Ni2CuAl3 (P21/m), neutral O interstitial, 24-atom cell, from the pure elements by HSE (remark: doubtful: it includes the strain energy of another functional's geometry) => formation energy -0.6 eV
Ba4Ga3Ge (No. 25), neutral germanium vacancy, vs. pure elements, 32 atoms/cell by HSE (remark: doubtful: it includes the strain energy of another functional's geometry) => formation energy 1.8 eV
Mo2VReTe8 (Imm2), neutral Te vacancy (site 4 of 4), 24-atom cell, from the pure elements by rev-vdW-DF2 (remark: doubtful: it includes the strain energy of another functional's geometry) => formation energy 2.1 eV
Ga5As3Sb2 (No. 119), neutral gallium-on-arsenic antisite defect (site 1 of 2), vs. pure elements, 30 atoms/cell by PET-MAD-S 1.6 (machine-learned potential) => formation energy 1.7 eV